Simulation summary

Crystal & Symmetry & Case & Method & Remark & Result & measured \\
\hline
zirconium oxide(0 0 1) surface & Pnma & 9.7 Å thick film & DFT-PBEsol & - & surface energy σ 0.82 J/m^2 & ZrO2 (monoclinic, P21/c): mean surface energy 2.9 J/m² (surface enthalpy, hydrated surface, averaged over facets, calorimetry on nanoparticles) \\
InGaS3 & R32 & - & DFT-PBEsol & - & unit-cell parameter a 6.369 Å; c lattice constant 17.05 Å; density 4.668 g cm⁻³; nearest-neighbor distance averaged over all atoms 2.480 Å; Ga–neighbour distance averaged over the 6 closest atoms 2.481 Å & - \\
Ga2Se3 & R-3c & (10-11) surface, 8.0 Å film & DFT-PBEsol & - & nearest-neighbor distance averaged over all atoms 2.477 Å; vertical distance between the film's topmost and bottommost nuclei 6.410 Å; closest atom–atom distance 2.453 Å & - \\
Pt₃PdGeSi₃ & Pm & Al_{Si} (next to 2 Pd, 4 Pt and 2 Si), 16.7% Al-doped & LAK & - & DOS within ~0.4 eV of E_F 0.227 states/eV per atom & - \\
Mg₂ZnO₃(0 0 1) surface & Immm & 13.6 Å thick film & PW91 & - & CBM depth below vacuum 2.63 eV & - \\
MnFe2Ni & P4mm & - & DFT (r2SCAN) & - & unit-cell parameter a 2.857 Å; c lattice constant 5.905 Å; density 7.762 g cm⁻³; nearest-neighbor distance averaged over all atoms 2.477 Å; Ni–neighbour distance averaged over the 8 closest atoms 2.504 Å & - \\
Cd₂Zn₂SnGe₃O₁₂ & R3 & - & DFT-PBEsol & - & hole conductivity effective mass (directional harmonic mean) 3.106 m₀; enthalpy of mixing ΔH_mix from the R3 end members CdZnSn₂O₆ and CdZnGe₂O₆ 12.13 meV atom⁻¹ & - \\
MgSc₄CdAl₂ & R3̄m & - & DFT (r2SCAN) & - & DOS within ~0.4 eV of E_F 0.645 states/eV per atom & - \\
zinc-blende indium(III) antimonide & - & V_{In}×, 32 atoms per supercell & DFT-PBEsol & - & mean outward relaxation of the nearest neighbours around the defect -0.499 Å; maximum host-atom displacement 0.499 Å & - \\
Y₂HfTiO₇ & Cm & V_{O}× (site 2 of 5), 33 atoms per supercell & DFT-PBEsol & - & calculated width of the largest electronic gap close to E_F 2.743 eV; calculated energy of the lowest unoccupied state relative to the highest occupied state 1.323 eV & - \\
Ga₄Se₃S & Cm & two-dimensional crystal, 4 monolayers & PBEsol+D3 & doubtful & CBM depth below vacuum 3.91 eV & - \\
Hf₂TaNbRe₂ & C2/m & - & TPSS & - & DOS within ~0.4 eV of E_F 0.514 states/eV per atom & - \\